First-principles data

Within r2SCAN on HSE06 geometries, a nearest-neighbor V$_{\mathrm{Mg}}$–H$_{\mathrm{i}}$ pair in MgO (charge 0, spin 1/2, about C4v symmetry, nucleus: Mg with 6 O at 2.04 to 2.15 Å, 2.14 Å from the atom with the most spin, mean of 4 alike) (remark: HSE06, which gave the structure, may spread the hole too far) is found to have a ²⁵Mg quadrupolar coupling constant C$_{Q}$ of 2.14 MHz and a Voronoi atomic spin population ρ of -0.005 electrons.